Simulation summary

At the PBE+D3(BJ) level, VZrS2Se2 (space group Pm) (+1% strain applied along the [001] axis) shows a first-shell Se bond distance (max.) of 2.678 Å and an average strain perpendicular to the loading direction of -0.226 %.
At the PBE+D3(BJ) level, W3MoSe8 (space group Pmm2) shows a first-shell Se bond distance (max.) of 2.536 Å.
According to PBE+D3(BJ), ReW2TaSe8 (space group Pmm2) (-0.8% strain applied along the [001] axis) has a first-shell Se bond distance (max.) of 2.567 Å and an average strain perpendicular to the loading direction of 0.133 %.
According to PBEsol, MoV3Se8 (space group C2/m) (-0.8% biaxial strain in the (001) plane) has a first-shell Se bond distance (max.) of 2.490 Å and a perpendicular strain ε⊥ along the (001) normal of 0.324 %.
According to PBEsol, Sn2CSe6 (space group C222) (under 6 GPa) has a first-shell Se bond distance (max.) of 2.521 Å and a volume change of -15.16 %.
At the PBE level, Mo2Nb2Se5S (space group Pm) (+0.8% (001) biaxial strain) shows a first-shell Se bond distance (max.) of 3.069 Å and a perpendicular strain ε⊥ along the (001) normal of -0.347 %.
At the rev-vdW-DF2 level, Sn2SSe (space group Amm2) (-1% (001) biaxial strain) shows a first-shell Se bond distance (max.) of 2.939 Å and a perpendicular strain ε⊥ along the (001) normal of 0.311 %.
According to PBEsol, InTlK2O2Se2 (space group Pmm2) has a first-shell Se bond distance (max.) of 2.641 Å.
According to PBE+D3(BJ), ZrHf2Se5Te (space group Cm) (+1.5% (100) biaxial strain) has a first-shell Se bond distance (max.) of 2.711 Å and a perpendicular strain ε⊥ along the (100) normal of -1.201 %.
According to PBE, VCrSe4 (space group Imma) (under 0.5 GPa) has a first-shell Se bond distance (max.) of 2.504 Å and a volume change of -1.218 %.
At the r²SCAN level, AgLuSe2 (space group P212121) (-1.2% strain applied along the [100] axis) shows a first-shell Se bond distance (max.) of 2.828 Å.
At the rev-vdW-DF2 level, β-SnSe (-2% (010) biaxial strain) shows a first-shell Se bond distance (max.) of 2.970 Å and a perpendicular strain ε⊥ along the (010) normal of 0.685 %.
At the PBE+D3(BJ) level, W3TaSe8 (space group Pmm2) (-1.5% (010) biaxial strain) shows a first-shell Se bond distance (max.) of 2.568 Å and a perpendicular strain ε⊥ along the (010) normal of 0.563 %.
At the PBEsol level, GeCSe4 (space group C2/m) (under 3 GPa) shows a first-shell Se bond distance (max.) of 2.599 Å and a volume change of -16.26 %.
According to PBEsol, GaCsOSe (space group Pmm2) (under 0.5 GPa) has a first-shell Se bond distance (max.) of 2.420 Å and a volume change of -1.174 %.
At the PBE level, ZnCd2S2Se (space group Imm2) (-1.6% (010) biaxial strain) shows a first-shell Se bond distance (max.) of 2.640 Å and a perpendicular strain ε⊥ along the (010) normal of 1.458 %.
According to r2SCAN+D3(BJ), Zr3Se2S4 (space group P-1) (+1% (001) biaxial strain) has a first-shell Se bond distance (max.) of 2.700 Å and a perpendicular strain ε⊥ along the (001) normal of -0.466 %.
At the PBEsol level, SnGe5Se6 (space group Pm) (+1% (001) biaxial strain) shows a first-shell Se bond distance (max.) of 3.113 Å and a perpendicular strain ε⊥ along the (001) normal of -0.098 %.
According to PBE, Hg2Zn2S3Se (space group Pmm2) (-1.6% strain applied along the [100] axis) has a first-shell Se bond distance (max.) of 2.669 Å and an average strain perpendicular to the loading direction of 0.515 %.
At the PBEsol level, Se (space group Pmma) (+2.4% (100) biaxial strain) shows a first-shell Se bond distance (max.) of 2.942 Å and a perpendicular strain ε⊥ along the (100) normal of -2.874 %.
According to PBE+D3(BJ), W2Se3Te (space group Imm2) (-1.5% (010) biaxial strain) has a first-shell Se bond distance (max.) of 2.539 Å and a perpendicular strain ε⊥ along the (010) normal of 0.659 %.
According to PBE, Hg2Cd2S2TeSe (space group Pm) (+0.8% strain applied along the [001] axis) has a first-shell Se bond distance (max.) of 2.737 Å and an average strain perpendicular to the loading direction of -0.278 %.
According to PBE+D3(BJ), ZrTiSe2Te2 (space group P2/m) (-0.8% biaxial strain in the (001) plane) has a first-shell Se bond distance (max.) of 2.661 Å and a perpendicular strain ε⊥ along the (001) normal of 0.358 %.
At the PBEsol level, CuYSe2 (space group P21/c) (+3% (100) biaxial strain) shows a first-shell Se bond distance (max.) of 2.627 Å and a perpendicular strain ε⊥ along the (100) normal of -3.301 %.
According to PBE+D3(BJ), ZnBeSeTe (space group Pmm2) (+2.4% (100) biaxial strain) has a first-shell Se bond distance (max.) of 2.451 Å and a perpendicular strain ε⊥ along the (100) normal of -0.462 %.
At the PBE+D3(BJ) level, PtSnSe4 (space group C2/m) (+1.2% (100) biaxial strain) shows a first-shell Se bond distance (max.) of 2.729 Å and a perpendicular strain ε⊥ along the (100) normal of -2.437 %.
At the PBE level, Nb2Pd3Se8 (space group Pbam) (-3.6% (010) biaxial strain) shows a first-shell Se bond distance (max.) of 2.646 Å and a perpendicular strain ε⊥ along the (010) normal of 2.182 %.
At the PBE level, Cd5Se3Te2 (space group Imm2) shows a first-shell Se bond distance (max.) of 2.712 Å.
According to r2SCAN+D3(BJ), ZrSe3 (space group P21/m) (+1% uniaxial strain along [010]) has a first-shell Se bond distance (max.) of 2.881 Å and an average strain perpendicular to the loading direction of -0.236 %.
At the PBEsol level, Mg3Zn5S4Se4 (space group Pm) (-1.5% uniaxial strain along [010]) shows a first-shell Se bond distance (max.) of 2.552 Å and an average strain perpendicular to the loading direction of 0.465 %.
At the PBE+D3(BJ) level, SeS2 (space group C2) (-2% (010) biaxial strain) shows a first-shell Se bond distance (max.) of 2.411 Å and a perpendicular strain ε⊥ along the (010) normal of 2.519 %.
According to PBE, monoclinic Cr3Se4 (space group C2/m) (+1.6% uniaxial strain along [010]) has a first-shell Se bond distance (max.) of 2.667 Å and an average strain perpendicular to the loading direction of -0.452 %.